Computed values

Q: What does hybrid DFT (HSE06) give for an O vacancy next to 2 substitutional N on 2 neighboring O sites, near the interface of amorphous HfO2 on amorphous SiO2 (a-HfO2 side of interface 1, d = 1.2 Å) (remark: one site in one model; shallow levels aren't counted; involves a charge at which two N have bonded as N2 or its anion; the defect moves or rebonds away from this site; a nearby site is lower; a lower state of another sort isn't counted)?
A: The preferred charge state for a Fermi level at the valence band top of amorphous HfO2 is 6 e and the q at EF = E_CBM of amorphous HfO2 is -2 e.

Q: What does DFT (r2SCAN) give for near-interfacial O_i defect in an a-HfO2/a-Al2O3 stack (in Al2O3 (amorphous), d = 0.3 Å from interface 2, bonded neighbours 2 Al + 1 Hf and 2 Al + 1 Hf in charge states 0 and -2, respectively) (remark: one site in one model; shallow levels aren't counted; includes a wider rearrangement of the stack; the defect moves or rebonds away from this site)?
A: The preferred charge state for a Fermi level at the valence band top of amorphous HfO2 is 0.00 e and the q at EF = E_CBM of amorphous HfO2 is -2 e.